DFT results

rutile germanium dioxide, substitutional Hg on the Ge site (HgGe), Q = 0, S = 1, pseudo-D2h symmetry
functional: DD-PBE0 on HSE06 geometries
total net spin on germanium atoms: -0.01 electrons
total net spin on mercury atoms: 0.53 electrons
total net spin on oxygen atoms: 1.47 electrons

cubic yttrium oxide, Ge–Ge complex (GeY–GeY), net charge -1, electron spin 1/2, host Y sites with 6 bonds to O averaging 2.28 Å and 6 averaging 2.28 Å, symmetry close to C1
functional: r2SCAN on HSE06 geometries
remark: this charge is never the stable one
total net spin on germanium atoms: 0.49 electrons
total net spin on oxygen atoms: 0.49 electrons
total net spin on yttrium atoms: 0.02 electrons